First-principles data

formula, space group, case, experimental value, method, remark, result
TiSiO4, Pmc21, -, -, DFT-PBEsol, -, Debye characteristic temperature from elastic data 404.4 K
LiAsSe2, C2/m, "(110) surface, 16.3 Å film", -, DFT-PBEsol, -, VBM depth below vacuum 5.0 eV
TiPt3SSe7, Pm, "Br-for-Se substitution (site 6 of 7), 7.14% Br", -, r2SCAN+D3(BJ), doubtful, DOS within ~0.4 eV of E_F 0.239 states/eV per atom
CrSeTe, P3m1, "nanosheet, 3 layers", -, DFT (r2SCAN), -, net magnetization 0.8 μB per atom
Ga3Al2As5(100) surface, Imm2, 8.1 Å film, -, DFT-PBE, -, surface formation energy 0.6 J/m2
alpha-cristobalite SiO2(001) surface, P41212, 7.0 Å film, SiO2 (phase not stated): electron affinity = 0.9 eV, DFT-PBEsol, -, electron affinity χ 4.5 eV
LaTeF(100) surface, P4/nmm, 10.6 Å film, -, hybrid DFT (HSE06), -, electron affinity χ 2.6 eV
CaPbS2(11-20) surface, R-3m, 8.1 Å film, -, DFT (LDA), -, VBM depth below vacuum 4.7 eV
Ni2GeSi, -, "(100)-oriented film, about 9 Å thick", -, DFT (LDA), -, calculated energy band gap 0.0 eV
WMo(010) surface, Cmmm, 6.7 Å film, -, PET-OMat-S (machine-learned potential), -, surface formation energy 3.0 J/m2
AgAl, R-3m, "neutral Ag antisite on the Al site, 32-atom cell, Al-rich", -, LDA+SOC, doubtful: it includes the strain energy of another functional's geometry, energy of formation 0.0 eV
In4AlAs5, R3m, "(11-20) surface, 6.5 Å film", -, RPBE, -, VBM depth below vacuum 4.8 eV